Computed values

## the reaction Mo(C6H6)(CO)3(g) + O3(g) → Mo(s) + C6H6(g) + 3 CO2(g)
ωB97M(2) with measured sublimation enthalpies results
remark: the same calculation in ωB97M-V missed its lab check
reaction enthalpy at 298 K: -9.44 eV